DFT results

[MS-PBEl] Ce₂O₃ in P-3m1, -4.5% (11-20) biaxial strain: DOS near E_F (about ±0.2 eV) = 1.278 states/eV per atom, spin polarization ratio near the Fermi energy = 99.97 %, maximum spin magnetic moment on a single atom = 0.872 μB